Simulation summary

With r²SCAN, we obtain for a CoSi2/BeTe (001) stack a specific interfacial energy of 1.61 J m⁻².